Simulation summary

Formula; Space group; Case; Method; Remark; Result
an extra Rh atom in amorphous GeSe; -; mean over cells' lowest sites; DD-PBE0 on r²SCAN geometries; "not checked against measurements; a learned potential made the glass; charge or spin leaves the guest in some cells"; acceptor ionization energy (0/-) 0.70 eV
antiferrodistortive SrTiO3; -; Cu substitutional on Ti, net spin moment: 1 μB for charge +2, 0 μB for charge +1; DFT-r2SCAN; "depends on the cell's size; the host itself traps this carrier about as well; may include a distortion of the host itself; this method missed its lab check"; "(2+/+) CTL above the VBM 0.08 eV; (2+/+) CTL below the CBM 2.23 eV"
Si; -; complex formed by Se on a lattice site and Sn on a lattice site, energetically preferred configuration in each charge state; DFT-r2SCAN; -; "(2+/+) CTL above the VBM 0.27 eV; dε(+2/+1)/dP, referenced to the VBM -4 meV/GPa; pressure coefficient of the energy separation from the (+2/+1) level up to the CBM -14 meV/GPa"
luzonite Ga0.75Al0.25As; -; I substitutional on As, ordered phase of the alloy; DD-RSH-CAM; -; "(2+/0) CTL above the VBM 1.47 eV; (2+/0) CTL below the CBM 0.42 eV"
orthorhombic Sb2Se3; -; Si substitutional on Se, substitutional on Wyckoff letter c (multiplicity 4), antimony coordination number 3, mean neighbour distance 2.87 Å; DD-RSH-CAM; -; "(4+/2+) CTL above the VBM 0.55 eV; (4+/2+) CTL below the CBM 0.82 eV; (2+/0) CTL above the VBM 0.71 eV; (2+/0) CTL below the CBM 0.66 eV; (0/2-) CTL above the VBM 1.00 eV; (0/2-) CTL below the CBM 0.37 eV"
ordered In0.25Al0.75As; P-43m; interstitial N atom, ordered phase of the alloy; DD-RSH-CAM; "a lower state may be missing; this method missed its lab check"; "(+/0) CTL above the VBM 0.37 eV; donor ionization energy (+/0) 1.88 eV; acceptor ionization energy (0/-) 1.06 eV; (0/-) CTL below the CBM 1.19 eV; (-/3-) CTL above the VBM 1.84 eV; (-/3-) CTL below the CBM 0.42 eV"
Cr_i in amorphous InGaZnO4; -; average of the lowest-energy sites of the cells; DFT-r2SCAN; "not checked against measurements; a learned potential made the glass"; (4+/3+) CTL above the VBM 0.27 eV
Zn_Hf in free-standing monolayer 1T-HfS2; -; -; r²SCAN+rVV10 + SOC; such values missed their lab check; "(2+/0) CTL above the VBM -0.08 eV; (2+/0) CTL below the CBM 1.64 eV; (+2/0) charge transition level relative to the vacuum level -6.72 eV; (0/2-) CTL above the VBM 0.68 eV; (0/2-) CTL below the CBM 0.88 eV; (0/-2) charge transition level relative to the vacuum level -5.96 eV"
N-site CH2 substitutional in a freestanding hexagonal BN sheet; -; -; dielectric-dependent range-separated hybrid r²SCAN; "the same atoms are lower as another defect; such values missed their lab check"; "(+/0) CTL above the VBM 3.78 eV; (+1/0) charge transition level relative to the vacuum level -4.06 eV; acceptor ionization energy (0/-) 3.89 eV; (0/-1) charge transition level relative to the vacuum level -3.95 eV"
sinoite (Si2ON2); -; B substitutional on O; DD-RSH-CAM; "an unsure finite-size correction; the carriers may be the host's own; a charge may not be stable; the host's gap may be too wide"; "(5+/3+) CTL above the VBM 0.74 eV; (5+/3+) CTL below the CBM 7.39 eV"
rutile TiO2; P42/mnm; Rh substitutional on Ti, total magnetization 2 μB (charge +1) and 1 μB (charge 0), defect in a metastable atomic configuration at charges +1 and 0; HISS; "depends on the cell's size; this method missed its lab check"; "(+/0) CTL above the VBM 0.97 eV; donor ionization energy (+/0) 3.19 eV"
rutile GeO2; P42/mnm; interstitial Co atom; G₀W₀@r²SCAN + r²SCAN relaxation energies; "a lower state may be missing; less sure for a partly filled d or f shell; an unsure finite-size correction; the host's gap may be too narrow; not converged with the cell's size; not checked against measurements"; (3+/2+) CTL above the VBM 1.81 eV
Si2CN4; Aea2; interstitial Pd atom; G₀W₀@r²SCAN + r²SCAN relaxation energies; "a lower state may be missing; less sure for a partly filled d or f shell; a charge may not be stable; the host's gap may be too narrow; not converged with the cell's size; not checked against measurements"; "acceptor ionization energy (0/-) 4.76 eV; (-/2-) CTL above the VBM 4.73 eV"
Ag_i in amorphous Zr2Al2O7; -; average of the lowest-energy sites of the cells; r²SCAN+rVV10 on r²SCAN geometries; "not checked against measurements; a learned potential made the glass"; (2+/+) CTL above the VBM 0.53 eV
alpha-Al2O3; R-3c; F on O's site next to interstitial H, net spin 1 μB at charge -1 and 0 μB at charge -2, in a metastable form at charge -1; DFT-HSE06; "one charge is never the lowest (negative U); it has rearranged away from the named sites"; "(-/2-) CTL above the VBM 7.12 eV; (-/2-) CTL below the CBM 0.99 eV"
zinc-blende GaAs; F-43m; Ga on As's site next to Zn on Ga's site, in its lowest form at each charge; DD-r²SCAN; -; "acceptor ionization energy (0/-) 0.33 eV; dε(0/-1)/dP, referenced to the VBM -3 meV/GPa; pressure coefficient of the energy separation from the (0/-1) level up to the CBM 116 meV/GPa"